First-principles data

With PET-MAD-S 1.6 (machine-learned potential), we obtain for B2AsSb (space group R3m) (under biaxial strain of +1.5% in the (11-20) plane) a volume of 16.3 Å³ per atom.
Calculations on α-Sn (space group Fd-3m) (at p = 1.5 GPa) with PBE+D3(BJ) yield a density of states within about 0.2 eV of the Fermi level of 0.048 states/eV per atom.
Calculations on C15 CaPd2 (space group Fd-3m) with PET-OMat-S (machine-learned potential) yield an energy of formation of -0.71 eV per atom.
With HSE06, we obtain for ScAuC (space group P6_3mc) a computed smallest direct gap of 0.525 eV.